{"compound": "NpSc6O12", "space_group": "R-3", "method": "r²SCAN", "free path beyond which half of the heat is carried at 300 K by the Boltzmann equation in r2SCAN [nm]": 48.2, "share of the heat-carrying phonons' scattering that is by four-phonon collisions at 300 K by the Boltzmann equation in r2SCAN [%]": 4.8, "share of the lattice thermal conductivity in r2SCAN at 300 K that is left in grains of 50 nm [%]": 56.7}
{"compound": "Gd2W2O9", "space_group": "P21/c", "method": "r²SCAN", "free path beyond which half of the heat is carried at 300 K by the Boltzmann equation in r2SCAN [nm]": 21.9, "share of the heat-carrying phonons' scattering that is by four-phonon collisions at 300 K by the Boltzmann equation in r2SCAN [%]": 4.5}
{"compound": "Al2GaK4Si3O12Br", "space_group": "Cc", "method": "r²SCAN", "free path beyond which half of the heat is carried at 300 K by the Boltzmann equation in r2SCAN [nm]": 11.9, "share of the heat-carrying phonons' scattering that is by four-phonon collisions at 300 K by the Boltzmann equation in r2SCAN [%]": 15.4}
{"compound": "Ni2Gd7Te2", "space_group": "Imm2", "method": "r²SCAN", "free path beyond which half of the heat is carried at 300 K by the Boltzmann equation in r2SCAN [nm]": 20.9, "share of the heat-carrying phonons' scattering that is by four-phonon collisions at 300 K by the Boltzmann equation in r2SCAN [%]": 4.7}
{"compound": "AgY5Te4", "space_group": "I4/m", "method": "r²SCAN", "free path beyond which half of the heat is carried at 300 K by the Boltzmann equation in r2SCAN [nm]": 26.8, "share of the heat-carrying phonons' scattering that is by four-phonon collisions at 300 K by the Boltzmann equation in r2SCAN [%]": 13.5, "rise in the lattice thermal conductivity in r2SCAN at 300 K with one isotope of each element [%]": 1.64}
{"compound": "Er2Be2GeO7", "space_group": "P-421m", "method": "r²SCAN", "free path beyond which half of the heat is carried at 300 K by the Boltzmann equation in r2SCAN [nm]": 74.2, "mean lattice thermal conductivity with one isotope of each element at 300 K by the Boltzmann equation in r2SCAN [W/(m K)]": 4.44, "share of the heat-carrying phonons' scattering that is by four-phonon collisions at 300 K by the Boltzmann equation in r2SCAN [%]": 10.1}
{"compound": "Cr2MnK2S6", "space_group": "C2/m", "method": "r²SCAN", "free path beyond which half of the heat is carried at 300 K by the Boltzmann equation in r2SCAN [nm]": 13.0, "share of the heat-carrying phonons' scattering that is by four-phonon collisions at 300 K by the Boltzmann equation in r2SCAN [%]": 9.8}
{"compound": "InHf2N", "space_group": "P6_3/mmc", "method": "r²SCAN", "free path beyond which half of the heat is carried at 300 K by the Boltzmann equation in r2SCAN [nm]": 41.0, "share of the heat-carrying phonons' scattering that is by four-phonon collisions at 300 K by the Boltzmann equation in r2SCAN [%]": 12.7, "rise in the lattice thermal conductivity in r2SCAN at 300 K with one isotope of each element [%]": 5.85}
{"compound": "NbSiO4", "space_group": "I4_1/amd", "method": "r²SCAN", "free path beyond which half of the heat is carried at 300 K by the Boltzmann equation in r2SCAN [nm]": 56.0, "share of the heat-carrying phonons' scattering that is by four-phonon collisions at 300 K by the Boltzmann equation in r2SCAN [%]": 5.5}
{"compound": "Ga2Nd2Se", "space_group": "R-3m", "method": "r²SCAN", "free path beyond which half of the heat is carried at 300 K by the Boltzmann equation in r2SCAN [nm]": 49.0, "share of the heat-carrying phonons' scattering that is by four-phonon collisions at 300 K by the Boltzmann equation in r2SCAN [%]": 6.9}
{"compound": "MnCd4Te5", "space_group": "I-4", "method": "r²SCAN", "free path beyond which half of the heat is carried at 300 K by the Boltzmann equation in r2SCAN [nm]": 239.2, "share of the heat-carrying phonons' scattering that is by four-phonon collisions at 300 K by the Boltzmann equation in r2SCAN [%]": 25.2}
{"compound": "ZnInSbSe", "space_group": "R3m", "method": "r2SCAN+rVV10", "free path beyond which half of the heat is carried at 300 K by the Boltzmann equation in r2SCAN [nm]": 41.9, "share of the heat-carrying phonons' scattering that is by four-phonon collisions at 300 K by the Boltzmann equation in r2SCAN [%]": 23.1}
{"compound": "VNa2O3", "space_group": "Pnma", "method": "r²SCAN", "free path beyond which half of the heat is carried at 300 K by the Boltzmann equation in r2SCAN [nm]": 4.0, "share of the heat-carrying phonons' scattering that is by four-phonon collisions at 300 K by the Boltzmann equation in r2SCAN [%]": 13.8}
{"compound": "SrAs2P", "space_group": "C2/m", "method": "r2SCAN+rVV10", "free path beyond which half of the heat is carried at 300 K by the Boltzmann equation in r2SCAN [nm]": 20.6, "share of the heat-carrying phonons' scattering that is by four-phonon collisions at 300 K by the Boltzmann equation in r2SCAN [%]": 7.0}
{"compound": "Cr3Mg2YS8", "space_group": "R-3m", "method": "r²SCAN", "free path beyond which half of the heat is carried at 300 K by the Boltzmann equation in r2SCAN [nm]": 110.8, "share of the heat-carrying phonons' scattering that is by four-phonon collisions at 300 K by the Boltzmann equation in r2SCAN [%]": 5.9, "rise in the lattice thermal conductivity in r2SCAN at 300 K with one isotope of each element [%]": 1.16}
{"compound": "HgCuAgGeTe4", "space_group": "I-4", "method": "r²SCAN", "free path beyond which half of the heat is carried at 300 K by the Boltzmann equation in r2SCAN [nm]": 114.1, "share of the heat-carrying phonons' scattering that is by four-phonon collisions at 300 K by the Boltzmann equation in r2SCAN [%]": 22.0}